With r2SCAN+rVV10, we obtain for a surface Ni atom (bonded to H, 6 Al and 4 Ni, and to Si of the adsorbate; level with the adsorbate-free surface's top heavy atom; one of 2 alike) beside reacted trisilylamine (split into H7NSi3 (on Al and Ni) and 2 × H (on Ni)) on bare (110) face of NiAl (surface concentration Γ = 1.08 nm⁻²) (remark: other products may be lower) a bond distance R(Ni–H) of 1.60 Å, a distance from Ni to its nearest bonded Al neighbour of 2.46 Å, a Ni-Al bond length (max) of 2.57 Å, a shortest Ni–Ni bond length of 2.80 Å, a Ni-Ni bond length (max) of 2.93 Å and a length of the Ni-Si bond to the adsorbed species of 2.38 Å.